With PBE0-D3(BJ)/SMD//B3LYP-D4, we obtain for the aqueous cleavage of the Si-O bond of Si(OH)3-OSn(OH)3 (a cluster model of a silicate of Sn) by HF2⁻ (3 further explicit waters, etchant at 1 mol/L, associative path) (remark: this method missed its lab check; includes the metal's uptake of water; the metal may hold too few waters; forms with a further bridge, which can be much lower, were left out) a ΔG of the reactant complex vs. separated reactants (25 °C) of -39.6 kJ mol⁻¹, a Gibbs free energy of the first transition state (Si-F bond formation) relative to the separated reactants at 25 °C of 10.4 kJ mol⁻¹, a free-energy difference at 25 °C (first intermediate, an adduct, minus separated reactants) of -4.6 kJ mol⁻¹, a Gibbs free energy of the second intermediate (adduct) relative to the separated reactants at 25 °C of -7.9 kJ mol⁻¹, a Gibbs free energy of TS3 (3 H transfers) relative to the separated reactants at 25 °C of 6.6 kJ mol⁻¹ and a relative Gibbs energy of intermediate 3 (adduct, 25 °C, separated reactants = 0) of -24.4 kJ mol⁻¹.
With r2SCAN ΔSCF, we obtain for Ge on Si's site next to interstitial Cl in diamond cubic Si (Fd-3m) (charge +1, atom: Cl with 2 Si at 2.14 Å, part of the defect) (remark: such values missed their lab check, which had only other elements; one k-point can split like atoms by about 0.3 eV) a Cl 2p core-level shift with respect to the chlorine interstitial in the +1 charge state of -0.01 eV, an initial-state Cl 2p binding-energy shift with respect to the Cl interstitial with charge +1 of -0.01 eV and a final-state relaxation contribution to the Cl 2p BE shift (reference: Cl interstitial at charge +1) of 0.00 eV.
Calculations on the elementary step W(C₂H₄)Cl₄* + * → WCl₄* + C₂H₄* on W(110) with harmonic transition-state theory on r2SCAN+rVV10//rev-vdW-DF2 (remark: the same calculation in rev-vdW-DF2 missed its lab check on barriers) yield a log₁₀ of the forward rate constant k_f (s⁻¹) at 200 °C of 5.9, a log₁₀ of the forward rate constant k_f (s⁻¹) at 300 °C of 7.1, a log₁₀ of the forward rate constant k_f (s⁻¹) at 400 °C of 8.0 and a log10 of the reverse rate constant in s⁻¹ at 300 °C, per site at unit coverages of 2.8.
Calculations on (cyclopentadienyl)tris(dimethylamido)hafnium adsorbed on NH₂/NH₃-terminated AlN(0001), with NH₂ on 3/4 and NH₃ on 1/4 of the topmost Al atoms (1.00 nm² supercell) with transition-state theory on rev-vdW-DF2//r2SCAN+rVV10 (remark: not checked against measurements; the polar slab has an unscreened field) yield a 150 °C rate constant for desorption as the intact molecule, as log10(k/s⁻¹) of 12.5.